First-principles data

Compound & System & Method & Remark & Energy of the saddle point relative to the starting site, without zero-point energy [eV] \\
\hline
near-surface diffusion of atomic F into the Rh(100) slab & F overlayer of areal density 10.4 nm⁻² (6 atoms per cell), most weakly held atom penetrating from its optimal site no more than 2.15 Å beneath the surface to its optimal site 2.15 to 4.3 Å beneath it, remainder left adsorbed & BEEF-vdW on rescaled rev-vdW-DF2 geometries & not checked against measurements; metastable, as a structure with another adatom moved lies lower; the saddle leads to a state with a displaced host atom; the saddle leads to a state with another adatom moved; not the effective barrier, as the route passes a lower minimum that would trap the atom & 2.44 \\